Calculated properties

According to LDA, monoclinic C2N2O6S2 (space group No. 15) (pressure: 6 GPa) has an electron band mass of 2.59 m_0.
At the GLLB-SC level, hexagonal CCdFKO3 (space group No. 187) (pressure: 1.5 GPa) shows an electron band mass of 0.49 m_0.
According to LDA+U, Li2Bi2ZrO4Se2 (space group I4/mmm) has an electron band mass of 0.24 m_0.
According to HSE06, tetragonal AlCaInSe4 (space group No. 82) ((100)-plane biaxial strain: +1%) has an electron band mass of 0.29 m_0.
At the r²SCAN level, rhombohedral AlInSe6Zn3 (space group No. 146) ((0001)-plane biaxial strain: +3%) shows an electron band mass of 0.16 m_0.
According to HSE06, rhombohedral AgC2KN2 (space group No. 166) has an electron band mass of 0.88 m_0.
At the r²SCAN+rVV10 level, rhombohedral GeS4SbSc (space group No. 160) shows an electron band mass of 0.96 m_0.
According to HLE16, monoclinic Br2GaI (space group No. 12) (pressure: 2 GPa) has an electron band mass of 2.30 m_0.